Calculations on CoPt$_{2}$Fe (space group P4/mmm) (in the CoNi$_{2}$Fe lattice) with DFT-PBE yield a net moment of 1.2 μB per atom.

Calculations on CuAlCr$_{2}$S$_{6}$ (space group R3) with DFT-PBE yield a net moment of 0.4 μB per atom.